Calculated properties

formula; space group; system; method; remark; formation energy [eV]
Ta-Nb compound Ta2Nb5; #12; neutral vacant Ta site, Nb-rich case, periodic cell with 28 atoms; SevenNet-l3i5 (machine-learned potential); -; 2.72
ordered W0.25Mo0.75Se2; #44; neutral antisite W on the Mo sublattice (site 1 of 2), 24-atom supercell, elemental reference states; rVV10; -; 0.41
AuSn2Sb; R3m; neutral Sn interstitial, 28-atom cell, from the pure elements; HSE06; doubtful: it includes the strain energy of another functional's geometry; 0.71
LaIrRhSnP; P4/nmm; neutral Sn-on-Rh antisite, 30-atom cell, from the pure elements; PBEsol; -; 2.53